First-principles data

ZnInAsTe (R3m) by G₀W₀@r²SCAN (with r²SCAN's spin-orbit coupling added) → calculated least direct gap by G0W0 with spin-orbit coupling 0.94 eV, calculated excess of the least direct gap over the band gap by G0W0 with spin-orbit coupling 0.00 eV
orthorhombic Ca₃AsN by G₀W₀@r²SCAN (with r²SCAN's spin-orbit coupling added) → calculated least direct gap by G0W0 with spin-orbit coupling 2.07 eV, calculated excess of the least direct gap over the band gap by G0W0 with spin-orbit coupling 0.00 eV
Ca₃Hf₂O₇ (calcium hafnium oxide) (Ccce) by G₀W₀@r²SCAN (with r²SCAN's spin-orbit coupling added) → calculated least direct gap by G0W0 with spin-orbit coupling 6.21 eV, calculated excess of the least direct gap over the band gap by G0W0 with spin-orbit coupling 0.02 eV
RbAuTe (rubidium gold telluride) (Pmma) by G₀W₀@r²SCAN (with r²SCAN's spin-orbit coupling added) → calculated least direct gap by G0W0 with spin-orbit coupling 2.00 eV, calculated excess of the least direct gap over the band gap by G0W0 with spin-orbit coupling 0.13 eV
As2 S1 Se2 (C2/m) by G₀W₀@r²SCAN (with r²SCAN's spin-orbit coupling added) → calculated least direct gap by G0W0 with spin-orbit coupling 1.30 eV, calculated excess of the least direct gap over the band gap by G0W0 with spin-orbit coupling 0.14 eV
Ba₆Y₂Al₄O₁₅ (barium yttrium aluminum oxide) (P2/c) by G₀W₀@r²SCAN (with r²SCAN's spin-orbit coupling added) → calculated least direct gap by G0W0 with spin-orbit coupling 6.34 eV, calculated excess of the least direct gap over the band gap by G0W0 with spin-orbit coupling 0.00 eV
MgZn₂Te₃ (magnesium zinc telluride) (Cc) by G₀W₀@r²SCAN (with r²SCAN's spin-orbit coupling added) → calculated least direct gap by G0W0 with spin-orbit coupling 2.75 eV, calculated excess of the least direct gap over the band gap by G0W0 with spin-orbit coupling 0.00 eV
Ag2 Ge1 Hg1 S2 Se2 (C2) by G₀W₀@r²SCAN (with r²SCAN's spin-orbit coupling added) → calculated least direct gap by G0W0 with spin-orbit coupling 1.05 eV, calculated excess of the least direct gap over the band gap by G0W0 with spin-orbit coupling 0.00 eV